Computed values

PBEsol predicts that an isolated sheet of ordered NbSe1.5S0.5 has a DOS within ~0.2 eV of E_F of 0.804 states/eV per atom.

PET-OMAD-S (machine-learned potential) gives TiZrHfN3 (space group P3m1, no. 156) ((0001) in-plane biaxial strain of -1.5%) a strain-induced change in total energy of 5.854 meV per atom and an average in-plane normal stress (+ tensile, − compressive) of -5.953 GPa.